Calculated properties

HfZrO4 in Pc, Si on Hf's site next to W on Hf's site, polar orthorhombic phase, Hf and Zr in alternate (001) planes, charge -1, spin 3/2, about C1 symmetry, nucleus: Zr with 7 O at 2.06 to 2.30 Å, 3.34 Å from the atom with the most spin | r2SCAN on HSE06 geometries | net spin on the atom (in its Voronoi cell) 0.018 electrons
monolayer PtSSe on monolayer HfS2, Se-Pt-S from the bottom, in AbC AbC stacking, stacking sequence read from the bottom up, capital letters denote anions, lattice-matched by strain | optB86b-vdW (remark: not checked against measurements) | valence band maximum relative to the vacuum above -6.517 eV | conduction band minimum relative to the vacuum above -6.025 eV
fluorinated (-111) face of monoclinic-phase HfO2 carrying 18.3 fluorine atoms per square nanometer, N atom (bonded to 2 C and Hf; one of 2 alike) of intact adsorbed HfCp(NMe2)3, adsorbate coverage of 0.76 per nm² | PBEsol ΔSCF on r2SCAN+rVV10 geometries (remark: its lab check passed, but had no case like this; the surface is metastable, as it has a lower form; a bond of the surface opens) | core-level N 1s binding energy (from the vacuum level of the adsorbate-free surface, calibrated to one measured line) 404.31 eV
gaseous InMe2(NCO), name: (isocyanato)dimethylindium | binary-encounter-Bethe (BEB) theory on G0W0 levels//ωB97X-D3(BJ) (remark: this method missed its lab check) | peak total electron-impact ionization cross section 15.4 Å²
Si-Si bond cleavage in Si(SiH3)F2-SiH3 (a cluster model of silicon) by HF2⁻ in aqueous solution, 1 M etchant, 6 more waters treated explicitly, associative channel | B3LYP-D4/C-PCM (remark: this method missed its lab check; rough, as its top isn't a saddle; B3LYP-D4 and ωB97M-V disagree, so the saddle may be misplaced) | Gibbs energy rise at 25 °C (between the two points that set ωB97M-V's barrier) 75.2 kJ/mol
short-circuited TiN(111)/Al0.67Sc0.33N(0001)/TiN(111) capacitor with a wurtzite film and Ti-terminated electrodes, 8 cation planes thick, ordered alloy with zigzag chains of the rarer cation, rock-salt TiN strained to fit the film, abrupt single-domain model, with 1/3 H added for each outermost cation at its top interface | r2SCAN+rVV10 (remark: not checked against measurements; the electrode is strained by up to 5.6%; such voltages were far off in lab checks, mostly with the wrong sign) | built-in voltage (top electron barrier minus bottom, at zero displacement field) -0.13 V
Si (001) (2×1 phase, H-capped elsewhere), band of the wag of SiH2 bonded to Ge and Si (one mode per cell) at the reacting site after the step Si2H6(g) → Si2H5* + H* (at the two atoms of one dimer (bare Si and bare Ge)), in-plane cell area of 2.4 nm² | r2SCAN+rVV10 (remark: not checked against measurements; the product may have lower forms) | infrared intensity (per cell, field normal to the surface) 45 km/mol
gas-phase ligand-exchange reaction Mo(CH2CHCH2)4 + Al(CH3)3 → Mo(CH2CHCH2)3(CH3) + Al(CH2CHCH2)(CH3)2 | ωB97M-V//ωB97X-D3(BJ) (remark: not checked against measurements) | reaction enthalpy at 298 K 73.7 kJ/mol | Gibbs energy of reaction at 100 °C and 1 bar 57.6 kJ/mol | Gibbs energy of reaction at 200 °C and 1 bar 52.8 kJ/mol | Gibbs energy of reaction at 300 °C and 1 bar 47.8 kJ/mol | Gibbs energy of reaction at 400 °C and 1 bar 42.7 kJ/mol